Simulation summary

PBEsol run on clean GaN(10-10), band of the symmetric Si-C stretch of CH3 bonded to Si (one mode per cell) at the reacting site after the step SiMe3(NMe2) → SiMe3* + NMe2*, 1.0 nm² cell (remark: not checked against measurements; the product may have lower forms; rough, from few k-points) finished: infrared intensity (per cell, summed over both in-plane directions) = 93 km/mol
PBEsol run on otherwise H-covered Si(001)-2×1, with its top layer of Ge, band of the wag of BH2 bonded to two Ge (one mode per cell) at the reacting site after the step B2H6(g) → BH3* + BH3(g) (at the two atoms of one dimer (bare Ge and bare Ge)), 2.4 nm² cell (remark: not checked against measurements; the product may have lower forms) finished: infrared intensity (per cell, field normal to the surface) = 0.7 km/mol
PBEsol run on amorphous HfO2 slab bearing 6.7 OH per square nanometer of surface, band of the antisymmetric Hf-O stretch of OH bonded to two Hf (the higher in wavenumber of 2 such; one mode per cell) at the reacting site after the step O-HfCl3* + H2O → O-HfCl2(OH)* + HCl (earlier: HfCl4 binds at O-H and loses Cl as HCl), 1.2 nm² cell (remark: not checked against measurements; one small patch, and a learned potential made the glass; the product may have lower forms; less sure, as it couples to atoms that were held) finished: infrared intensity (per cell, field normal to the surface) = 4.7 km/mol
PBEsol run on low-cristobalite SiO2(101) (single-silanol coverage: 4.9 nm⁻²), band of the Si-O stretch of OH bonded to Si (mixed with the bend of OH bonded to Si; motion of the slab's own bonds; the lower in wavenumber of 2 such; one mode per cell) at the reacting site before the step O-MoOCl3* + H → O-MoOCl2* + HCl (earlier: MoOCl4 binds at O-H and loses Cl as HCl), 1.6 nm² cell (remark: not checked against measurements; less sure, as it couples to atoms that were held; rough, from few k-points) finished: infrared intensity (per cell, summed over both in-plane directions) = 620 km/mol
PBEsol run on amorphous InGaZnO4 slab bearing 6.9 OH per square nanometer of surface, band of the O-H stretch of weakly hydrogen-bonded OH bonded to two Zn (one mode per cell) at the reacting site before the step O-H* + O-SiH3* → (O)2SiH2* + H2 (earlier: SiH3(NiPr2) binds at O-H and loses NiPr2 as HNiPr2), 1.2 nm² cell (remark: not checked against measurements; one small patch, and a learned potential made the glass; rough, from few k-points) finished: infrared intensity (per cell, summed over both in-plane directions) = 410 km/mol
PBEsol run on bare Ru(0001), band of the C-H stretch of CH bonded to two C and Ru (the lower in wavenumber of 2 such; 2 modes per cell) at the reacting site after the step aniline → NHPh* + H* (aniline dissociates at a bond to H), 1.0 nm² cell (remark: not checked against measurements; the product may have lower forms) finished: infrared intensity (per cell, field normal to the surface) = 0.2 km/mol
r2SCAN+rVV10 run on bare α-Al2O3(0001) slab, band of the symmetric N-C stretch of CH3 bonded to N (the lower in wavenumber of 2 such; one mode per cell) at the reacting site after the step SiMe2(NMe2)2 → SiMe2(NMe2)* + NMe2*, 1.4 nm² cell (remark: not checked against measurements; other bonds also changed, which the equation doesn't show; the product may have lower forms) finished: infrared intensity (per cell, field normal to the surface) = 28 km/mol
rev-vdW-DF2 run on (0001) surface of β-Si3N4 bearing 6.0 NH2 and 6.0 NH per square nanometer, band of the rock of CH3 bonded to Si (the lower in wavenumber of 2 such; one mode per cell) at the reacting site after the step N-H* + SiMe2(NMe2)2 → N-SiMe2(NMe2)* + HNMe2, 1.5 nm² cell (remark: not checked against measurements; the product may have lower forms) finished: infrared intensity (per cell, field normal to the surface) = 0.0 km/mol
r2SCAN+rVV10 run on uncovered (110) face of tantalum, band of the C-C stretch of CH bonded to two C and Ru (mixed with the bend of CH bonded to two C and Ru; the higher in wavenumber of 2 such; 2 modes per cell) at the reacting site after the step RuCp2 → Ru(C5H5)* + C5H5*, 1.2 nm² cell (remark: not checked against measurements; the product may have lower forms) finished: infrared intensity (per cell, field normal to the surface) = 0.8 km/mol
r2SCAN+rVV10 run on uncovered (110) face of molybdenum, band of the up-and-down vibration of H bonded to three Mo (mixed with the in-plane vibration of H bonded to three Mo; the higher in wavenumber of 2 such; one mode per cell) at the reacting site before the step SiH2* → SiH* + H* (earlier: SiH4 dissociates at its bond to H, then the fragment gives H to the face), 1.1 nm² cell (remark: not checked against measurements) finished: infrared intensity (per cell, field normal to the surface) = 0.2 km/mol
r2SCAN+rVV10 run on bare Ge(100), with buckled dimers (p(2×2)), band of the rock of CH3 bonded to N (mixed with the antisymmetric N-C stretch of CH3 bonded to N; the 4th highest in wavenumber of 4 such; one mode per cell) at the reacting site after the step SiMe3(NMe2) → SiMe3* + NMe2*, 1.3 nm² cell (remark: not checked against measurements; the product may have lower forms) finished: infrared intensity (per cell, field normal to the surface) = 0.5 km/mol
PBEsol run on hydroxyl-covered monoclinic ZrO2(001) with 7.5 bridged OH groups per nm², band of the O-H stretch of hydrogen-bonded OH bonded to two Zr (3 modes per cell) at the reacting site before the step O-H* + SiMe3(NMe2) → O-SiMe3* + HNMe2, 1.1 nm² cell (remark: not checked against measurements) finished: infrared intensity (per cell, field normal to the surface) = 7.8 km/mol